Simulation summary

formula  space group  system  functional  remark  result
O(2×2)/Ru(0001) surface with hcp-site O at 1/4 ML coverage  -  N atom (in N2; bonded to N, and to Ru of the surface) of reacted N2O (split into N2 (on Ru) and O (on Ru)), adsorbed at an areal density of 0.99/nm²  PBEsol ΔSCF on r²SCAN+rVV10 geometries  not checked against measurements; other products may be lower  core-level N 1s binding-energy shift (relative to N bonded to N and O in gaseous N2O, after adding the adsorbate-free surface's work function) -6.80 eV
a-SiO2 functionalized with OH at 4.1 groups/nm²  -  N atom (in C16H41HfN4; bonded to 2 C and Hf; N-C 1.46 Å, N-Hf 2.01 Å) of reacted Hf(NEt2)4 (turned into C16H41HfN4 (with H from the slab, on O)), adsorbed at an areal density of 0.34/nm²  PBEsol ΔSCF on r²SCAN+rVV10 geometries  not checked against measurements; one small patch, and a learned potential made the glass; the surface is metastable, as it has a lower form; other products may be lower  core-level N 1s binding-energy shift (relative to N bonded to 2 C and Hf in gaseous Hf(NEt2)4) 0.28 eV
β-Si3N4(0001) termination carrying 6.0 NH2 + 6.0 NH per nm²  -  N atom (in Cl2H2NZr; bonded to 2 H and Zr) of the adsorbed product of the step N-ZrCl3* + NH3 → N-ZrCl2(NH2)* + HCl (earlier: ZrCl4 binds at N-H and loses Cl as HCl), adsorbed at an areal density of 0.67/nm²  r²SCAN ΔSCF on r²SCAN+rVV10 geometries  not checked against measurements; the product may have lower forms  core-level N 1s binding-energy shift (relative to N bonded to 3 H in gaseous NH3) -4.64 eV; initial-state part of the N 1s shift (relative to N bonded to 3 H in gaseous NH3) -1.75 eV; final-state (screening) part of the N 1s shift (relative to N bonded to 3 H in gaseous NH3) -2.89 eV
sinoite (disilicon dinitride oxide)  -  H_i–O_N center, charge 0, atom: N with 3 Si at 1.70 to 1.71 Å, 4.1 Å from the defect  r²SCAN ΔSCF  such values missed their lab check  core-level N 1s binding-energy shift (relative to the perfect crystal) -0.19 eV; initial-state part of the N 1s shift (relative to the perfect crystal) -0.27 eV; final-state (screening) part of the N 1s shift (relative to the perfect crystal) 0.08 eV
hexagonal gallium mononitride  -  F_i–Si_Ga center, charge 0, atom: N with 1 Si at 1.83 Å, 3 Ga at 1.95 to 2.09 Å and 1 F at 2.30 Å, 1.8 Å from the defect  PBEsol ΔSCF on r²SCAN geometries  such values missed their lab check  core-level N 1s binding-energy shift (relative to the perfect crystal) 0.05 eV
wurtzite aluminium nitride  -  Ti_Al center, charge +1, atom: N with 3 Al at 1.91 to 1.93 Å and 1 Ti at 1.92 Å, 1.9 Å from the defect  r²SCAN ΔSCF  such values missed their lab check  core-level N 1s binding-energy shift (relative to the perfect crystal) 0.74 eV; initial-state part of the N 1s shift (relative to the perfect crystal) 1.06 eV; final-state (screening) part of the N 1s shift (relative to the perfect crystal) -0.32 eV
a-HfO2 functionalized with OH at 6.7 groups/nm²  -  N atom (in C8H25N4Sn; bonded to 2 C and Sn) of reacted Sn(NMe2)4 (turned into C8H25N4Sn (with H from the slab, on Hf and O)), adsorbed at an areal density of 0.84/nm²  HSE06 ΔSCF on r²SCAN+rVV10 geometries  not checked against measurements; one small patch, and a learned potential made the glass; other products may be lower  core-level N 1s binding-energy shift (relative to N bonded to 2 C and Sn in gaseous Sn(NMe2)4) -0.86 eV
Al0.25Ga0.75N/GaN(0001) with the Al0.25Ga0.75N coherently strained to the substrate  -  N atom (bonded to 1 H at 1.00 Å, 1 Al at 1.91 Å and 2 Ga at 1.97 Å; bonded to the added H; 6.4 Å into the Al0.25Ga0.75N from the interface at the Ga face (0001) of GaN) at interstitial H (charge +1; 5.4 Å into the Al0.25Ga0.75N from the interface at the Ga face (0001) of GaN) in a stack  r²SCAN ΔSCF on HSE06 geometries  atoms' shifts narrowly missed their lab check; one small model of the interface; the alloy is an ordered stand-in  core-level N 1s binding-energy shift (relative to the same atom without the defect) 1.30 eV
bare (111)-oriented copper surface  -  N atom (in C6H15InN; bonded to 3 C, and to Cu of the surface) of reacted (3-dimethylaminopropyl)dimethylindium (split into C6H15InN (on Cu) and CH3 (on Cu)), adsorbed at an areal density of 1.14/nm²  PBEsol ΔSCF on r²SCAN+rVV10 geometries  not checked against measurements; other products may be lower  core-level N 1s binding-energy shift (relative to N bonded to 3 C and In in gaseous InMe2(dmp), after adding the adsorbate-free surface's work function) -0.80 eV
monoclinic InGaZnO4 (indium gallium zinc oxide)  P2/m  H_i–N_O center, Ga and Zn ordered in rows, charge 0, on the O site with 2 Ga at 1.90 Å and 2 Zn at 1.99 to 2.34 Å, atom: N with 1 H at 1.02 Å, 2 Ga at 1.92 Å and 1 Zn at 2.01 Å, part of the defect  PBEsol ΔSCF on r²SCAN geometries  such values missed their lab check  core-level N 1s binding-energy shift (relative to N on O's site at charge -1) 1.48 eV
Si3N4 on the polar planes of GaN  -  N atom (bonded to 1 H at 1.02 Å and 2 Si at 1.74 to 1.75 Å; 2.1 Å from the defect's centre; 2.0 Å into the amorphous Si3N4 from the interface at the Ga face (0001) of GaN) at an N vacancy (charge +1; 3.7 Å into the amorphous Si3N4 from the interface at the Ga face (0001) of GaN) in a stack  r²SCAN ΔSCF on HSE06 geometries  atoms' shifts narrowly missed their lab check; one small model of the interface; includes a wider rearrangement of the stack  core-level N 1s binding-energy shift (relative to the same atom without the defect) -0.60 eV
TiO2(001) (anatase, hydroxylated, terminal OH at 4.7 nm⁻²)  -  N atom (in C11H24HfN3; bonded to 2 C and Hf; N-C 1.44 to 1.45 Å, N-Hf 2.01 Å) of reacted HfCp(NMe2)3 (turned into C11H24HfN3 (with H from the slab, on O)), adsorbed at an areal density of 0.78/nm²  HSE06 ΔSCF on r²SCAN+rVV10 geometries  not checked against measurements; the real surface's full reconstruction is left out; other products may be lower  core-level N 1s binding-energy shift (relative to N bonded to 2 C and Hf in gaseous HfCp(NMe2)3) -0.25 eV
Si(100)-(2×1), with one OH and one H on each dimer, and every OH on the same side of the row  -  N atom (in C6H16HfN2; bonded to 2 C and Hf; one of 2 alike) of the adsorbed product of the step O-H* + O-Hf(NEtMe)3* → (O)2Hf(NEtMe)2* + HNEtMe (earlier: Hf(NEtMe)4 binds at O-H and loses NEtMe as HNEtMe), coverage 0.85 per nm²  PBEsol ΔSCF on r²SCAN+rVV10 geometries  not checked against measurements; the product may have lower forms  core-level N 1s binding-energy shift (relative to N bonded to 2 C and Hf in gaseous Hf(NEtMe)4) -0.50 eV
Si3N4 on the polar planes of Al0.25Ga0.75N  -  N atom (bonded to 1 H at 1.01 Å, 1 Al at 1.89 Å and 2 Ga at 1.93 to 1.95 Å; 1.0 Å into the Al0.25Ga0.75N from the interface at the N face (000-1) of Al0.25Ga0.75N) in a stack  HSE06 ΔSCF  atoms' shifts narrowly missed their lab check; one small model of the interface  core-level N 1s binding-energy shift (relative to the mean line inside the Al0.25Ga0.75N) 0.84 eV
bare CoSi2(111), ending in a Si-Co-Si trilayer  -  N atom (bonded to 2 C and Ti, and to Si of the surface; one of 3 alike) of intact adsorbed Ti(NMe2)4, coverage 0.91 per nm²  PBEsol ΔSCF on r²SCAN+rVV10 geometries  not checked against measurements  core-level N 1s binding-energy shift (relative to N bonded to 2 C and Ti in gaseous Ti(NMe2)4, after adding the adsorbate-free surface's work function) 1.27 eV
bare (111)-oriented aluminum surface  -  N atom (bonded to 2 H, and to 2 Al of the surface) of intact adsorbed NH2, adsorbed at an areal density of 0.91/nm²  PBEsol ΔSCF on r²SCAN+rVV10 geometries  not checked against measurements  core-level N 1s binding-energy shift (relative to N bonded to 3 H in gaseous NH3, after adding the adsorbate-free surface's work function) -2.62 eV
amorphous Al2O3 with 7.2 F atoms/nm²  -  N atom (bonded to 2 C, and to Al of the surface) of intact adsorbed pyridine, adsorbed at an areal density of 0.90/nm²  PBEsol ΔSCF on r²SCAN+rVV10 geometries  not checked against measurements; one small patch, and a learned potential made the glass; the surface is metastable, as it has a lower form  core-level N 1s binding-energy shift (relative to N bonded to 2 C in gaseous pyridine) 2.11 eV
Si2N2O on (001)-oriented Si  -  N atom (bonded to 1 H at 1.01 Å and 2 Si at 1.73 to 1.74 Å; 0.9 Å into the amorphous Si2N2O from the interface) in a stack  PBEsol ΔSCF on HSE06 geometries  atoms' shifts narrowly missed their lab check; one small model of the interface  core-level N 1s binding-energy shift (relative to the mean line inside the amorphous Si2N2O) -0.34 eV; initial-state part of the N 1s shift (relative to the mean line inside the amorphous Si2N2O) -0.17 eV; final-state (screening) part of the N 1s shift (relative to the mean line inside the amorphous Si2N2O) -0.17 eV